First-principles data

According to SCAN+rVV10, a neutral tantalum vacancy in orthorhombic Zr$_3$TaSi$_2$ (Fmm2) (36-atom cell, from the pure elements) (remark: doubtful: it includes the strain energy of another functional's geometry) has a defect formation enthalpy ΔH$_f$ of 3.88 eV.
At the PBEsol level, the (101) facet of tetragonal RuAl$_2$ (I4/mmm) (14.6 Å film) shows a specific surface energy of 2.48 J/m2.